Computed values

G0W0 from r2SCAN predicts that clinopyroxene MgGeO3 (space group C2/c) (gap: G0W0) has a calculated smallest direct gap from G₀W₀, neglecting the electron–hole interaction of 5.98 eV.